Computed values

According to DFT (r2SCAN), MnNi7 (Fm-3m) (-1.5% biaxial strain in the (001) plane) has a volume of 10.7 Å³ per atom.